First-principles data

Formula	Symmetry	Case	Theory	Remark	¹⁷O A_iso [MHz]	Electron–nuclear dipolar coupling constant T for ¹⁷O (A∥ = A_iso + 2T) [MHz]	¹⁷O NQCC [MHz]	net unpaired spin inside the atomic Voronoi polyhedron [electrons]
ordered Hf0.5Zr0.5O2	#7	W-on-Hf substitution, polar orthorhombic phase, Hf and Zr in alternate (001) planes, charge -2, spin 1, about C1 symmetry, nucleus: O with 1 Hf at 2.03 Å, 2 Zr at 2.08 to 2.81 Å and 1 W at 2.10 Å, 2.1 Å from the atom with the most spin	DD-PBE0 on HSE06 geometries	this charge is never the stable one	2.38	2.44	-2.46	0.072